DFT results

Q: What does DD-PBE0 on HSE06 geometries give for Y_Si in beta-Si3N4 (P63/m, no. 176) (charge +1, spin 1, about Cs symmetry, nucleus: N with 2 Si at 1.68 Å and 1 Y at 2.20 Å, 3.0 Å from the atom with the most spin)?
A: The isotropic ¹⁴N hfcc is 3.69 MHz, the dipolar hyperfine coupling T of ¹⁴N (A∥ = A_iso + 2T) is 0.90 MHz, the C_Q(¹⁴N) is 1.61 MHz and the spin-up minus spin-down electron count in the atom's Voronoi cell is 0.029 electrons.

Task: estimate the r2SCAN on HSE06 geometries result for the (V_O + V_Si) complex in sinoite (Si2N2O) (charge 0, spin 1, about C1 symmetry, nucleus: N with 2 Si at 1.70 to 1.71 Å, 3.0 Å from the atom with the most spin) (remark: the ground state is unsure; in a test radical the isotropic part was over 25% off the all-electron value).
Answer: isotropic ¹⁴N hfcc 32.1 MHz and dipolar hyperfine coupling T of ¹⁴N (A∥ = A_iso + 2T) 16.4 MHz

Q: What does HSE06 give for N_i in wurtzite AlN (charge 0, spin 1/2, about Cs symmetry, nucleus: N with 4 Al at 1.85 to 1.92 Å, 3.72 Å from the atom with the most spin, mean of 2 alike)?
A: The isotropic ¹⁴N hfcc is 3.71 MHz, the dipolar hyperfine coupling T of ¹⁴N (A∥ = A_iso + 2T) is 1.14 MHz, the C_Q(¹⁴N) is -0.65 MHz, the quadrupole asymmetry parameter is 0.32, the spin-up minus spin-down electron count in the atom's Voronoi cell is 0.019 electrons and the PAW-sphere s spin population of the atom is 0.001 electrons.

Task: estimate the r2SCAN on HSE06 geometries result for interstitial Co in wurtzite GaN (P63mc) (charge +1, spin 1, about C3v symmetry, nucleus: N with 4 Ga at 1.94 to 1.96 Å, 5.55 Å from the atom with the most spin, mean of 3 alike) (remark: in a test radical the isotropic part was over 25% off the all-electron value).
Answer: isotropic ¹⁴N hfcc 0.71 MHz and dipolar hyperfine coupling T of ¹⁴N (A∥ = A_iso + 2T) 0.11 MHz